Within GFN1-xTB (tight binding), Ga5PAs4 (I-4m2) is found to have an average volume per atom of 23.7 Å3/atom.
Within HSE, VNb5Hf2S12 (P1) is found to have an average distance from V to its 9 nearest neighbors of 2.672 Å.
hexagonal Ga2S3 (-1% isotropic strain within the (0001) plane) was studied in r²SCAN (remark: doubtful: two programs disagree under PBEsol), where its mean NN distance equals 2.245 Å, its smallest first-neighbour distance of gallium equals 2.198 Å and its maximum distance from Ga to its first-shell neighbors equals 2.328 Å.
Within LDA, KNaTl2I4 (P2/m) is found to have a calculated direct band gap of 2.551 eV.